DFT results

When KCuBi2O2S2 (P-4m2) is calculated with rev-vdW-DF2, the effective mass of electrons is 0.21 m_e.
When Al₅PAs₃Sb (Imm2) is calculated with PBEsol (remark: doubtful), the effective mass of electrons is 0.35 m_e.
We ran TASK on ZnTe (P6₄22) (remark: doubtful) and found that its effective mass of electrons is 0.11 m_e. As measured, ZnTe (phase not stated) has an electron mass of 0.124 m_e (1.5 K, polaron mass).
When SbNO (Cc) is calculated with r²SCAN, the effective mass of electrons is 0.47 m_e.
We ran r²SCAN on Ge₄SnSe₂Te₃ (R3m) and found that its effective mass of electrons is 0.26 m_e.
We ran HSE06+D3 on C₈H₂Cl₄O₄ (C2/m) (remark: doubtful) and found that its effective mass of electrons is 2.06 m_e.
When InAl3As2P2 (Pm) (on the lattice of GaAl3As2P2) is calculated with vdW-DF2, the effective mass of electrons is 0.34 m_e.
We ran MVS on MgAlInGeO₆ (R3) (constrained to the MgAlInSnO₆ lattice) and found that its effective mass of electrons is 0.30 m_e.